Calculated properties

r²SCAN run on stishovite (SiO₂), F_O center, site fraction 1/16 (remark: doubtful) finished: energy of substitution = 5.19 eV
rVV10 run on WMoS₂Te₂ (P-6m2, hexagonal), P_S center, ε_biaxial = -1.6%, strain plane (0001) in the ordered-cell basis, doping level 1/8 (remark: doubtful) finished: total spin moment per cell = 0.363 Bohr magnetons, maximum atom-resolved spin moment = 0.037 Bohr magnetons
PET-OMAD-S+D3(BJ) (machine-learned potential) run on Pb₄Hf₃ZrS₁₂ (Pm, monoclinic) finished: shear modulus (VRH average) = 27.46 GPa, VRH-averaged elastic modulus E = 66.60 GPa, maximum phonon frequency at Γ (simulation cell) = 338.0 cm^-1, enthalpy of mixing ΔH_mix from the Pnma end members PbZrS₃ and PbHfS₃ = 0.037 meV atom⁻¹, Poisson's ratio from the Hill-averaged bulk and shear moduli = 0.213, longitudinal sound velocity v_l (polycrystalline) = 3.241 km s⁻¹
vdW-DF run on SbNbS4 (P-6m2) finished: DOS near E_F (about ±0.4 eV) = 0.550 states/eV per atom
r²SCAN run on In₂GaAlP₄ (P3m1, trigonal), Hg_Al center, site fraction 1/4 (remark: doubtful: it includes the strain energy of another functional's geometry) finished: energy of substitution = 2.42 eV
LDA run on TiMoS₂Te₂ (P-6m2, hexagonal) finished: DOS near E_F (about ±0.4 eV) = 0.600 states/eV per atom, maximum atom-resolved spin moment = 0.000 Bohr magnetons
PBEsol run on ordered In₀.₅Al₀.₅Sb (R3m, rhombohedral), neutral V_Al center, relative to the pure elements, supercell of 28 atoms (remark: doubtful) finished: ΔE_f = 2.39 eV
PBE+D3(BJ) run on cinnabar (HgS), Se_S center, site fraction 1/12 finished: lattice constant a = 4.173 Å, length of lattice vector c = 9.529 Å, ⟨d_NN⟩ (dopant site, 2-fold coordination) = 2.523 Å, change in cell volume per atom = 0.834 %
r2SCAN+rVV10 run on Cu₂FeSnS₄ (Fmm2, orthorhombic) finished: maximum atom-resolved spin moment = 3.200 Bohr magnetons
PBE+D3(BJ) run on NbWS₃Se (P3m1, trigonal), neutral Nb_Se center, biaxially strained by +2% in the (0001) plane, cell of 24 atoms finished: DOS near E_F (about ±0.4 eV) = 0.315 states/eV per atom
PBEsol run on Ge₅Si (Cm, monoclinic), neutral V_Ge center (next to 3 Ge and 1 Si), supercell of 30 atoms finished: average outward breathing displacement of the defect's nearest neighbours = -0.394 Å, greatest distance moved by any host atom = 0.509 Å
MACE-MPA-0 (machine-learned potential) run on ordered Ta₀.₅Nb₀.₅Co₃ (P4/mmm, tetragonal) finished: volume = 12.2 Å3/atom